[PBEsol+DMFT] HCuTlSeO5 (space group P21/m), aluminum atom occupying a thallium lattice site, 1 in 4 (remark: not the ground state): maximum long-time d-shell magnetic moment in the paramagnetic phase = 0.947 Bohr magnetons, maximum instantaneous local moment of a d shell = 0.985 Bohr magnetons
[PBEsol+DMFT] Fe3Al (space group I4/mmm), (100) facet, 6.0 Å film: maximum long-time d-shell magnetic moment in the paramagnetic phase = 2.134 Bohr magnetons, maximum instantaneous local moment of a d shell = 2.518 Bohr magnetons
[PBEsol+DMFT] MnGaGe (space group P4/nmm), zirconium atom occupying a manganese lattice site, 1 in 8: maximum long-time d-shell magnetic moment in the paramagnetic phase = 2.673 Bohr magnetons, maximum instantaneous local moment of a d shell = 3.069 Bohr magnetons
[PBEsol+DMFT] scheelite LuNbO4 (space group I41/a), (001) surface, 5.4 Å film: maximum long-time d-shell magnetic moment in the paramagnetic phase = 0.057 Bohr magnetons, maximum instantaneous local moment of a d shell = 1.391 Bohr magnetons
[PBEsol+DMFT] Mn2Au3Al (space group P4mm): maximum long-time d-shell magnetic moment in the paramagnetic phase = 3.857 Bohr magnetons, maximum instantaneous local moment of a d shell = 3.941 Bohr magnetons
[PBEsol+DMFT] Co2GaGe2 (space group P-3m1), neutral gallium self-interstitial, 30-atom cell: maximum long-time d-shell magnetic moment in the paramagnetic phase = 0.110 Bohr magnetons, maximum instantaneous local moment of a d shell = 1.351 Bohr magnetons
[PBEsol+DMFT] CuFeCo4Se8 (space group I-4m2) (remark: not the ground state): maximum long-time d-shell magnetic moment in the paramagnetic phase = 2.653 Bohr magnetons, maximum instantaneous local moment of a d shell = 2.861 Bohr magnetons
[PBEsol+DMFT] Mn2Fe3Co (space group P3m1), nickel atom occupying a cobalt lattice site, 1 in 6: maximum long-time d-shell magnetic moment in the paramagnetic phase = 2.495 Bohr magnetons, maximum instantaneous local moment of a d shell = 2.988 Bohr magnetons
[PBEsol+DMFT] ScCo2 (space group P63/mmc), (10-10) facet, 8.2 Å film: maximum long-time d-shell magnetic moment in the paramagnetic phase = 0.868 Bohr magnetons, maximum instantaneous local moment of a d shell = 1.574 Bohr magnetons, quasiparticle mass renormalization = 1.913
[PBEsol+DMFT] MoPtNi2 (space group I-4m2): maximum long-time d-shell magnetic moment in the paramagnetic phase = 0.225 Bohr magnetons, maximum instantaneous local moment of a d shell = 1.804 Bohr magnetons, quasiparticle mass renormalization = 1.300
[PBEsol+DMFT] Ca2Ru2O7 (space group Imma): maximum long-time d-shell magnetic moment in the paramagnetic phase = 2.298 Bohr magnetons, maximum instantaneous local moment of a d shell = 2.634 Bohr magnetons
[PBEsol+DMFT] NiCu3O6 (space group Cmmm), chlorine atom occupying an oxygen lattice site (4-fold site), 1 in 18: maximum long-time d-shell magnetic moment in the paramagnetic phase = 1.121 Bohr magnetons, maximum instantaneous local moment of a d shell = 1.484 Bohr magnetons
[PBEsol+DMFT] 211 MAX phase Cr2AlC, iridium atom occupying an aluminum lattice site, 1 in 8: maximum long-time d-shell magnetic moment in the paramagnetic phase = 0.405 Bohr magnetons, maximum instantaneous local moment of a d shell = 1.965 Bohr magnetons
[PBEsol+DMFT] MgTi2Nb (space group P4/mmm), Hf substituting for Ti, 1 in 16: maximum long-time d-shell magnetic moment in the paramagnetic phase = 0.244 Bohr magnetons, maximum instantaneous local moment of a d shell = 1.766 Bohr magnetons
[PBEsol+DMFT] CrAlSe3 (space group Cmc21): maximum long-time d-shell magnetic moment in the paramagnetic phase = 3.257 Bohr magnetons, maximum instantaneous local moment of a d shell = 3.452 Bohr magnetons
[PBEsol+DMFT] Ni7Cu2 (space group P-62m): maximum long-time d-shell magnetic moment in the paramagnetic phase = 0.326 Bohr magnetons, maximum instantaneous local moment of a d shell = 1.040 Bohr magnetons, quasiparticle mass renormalization = 2.284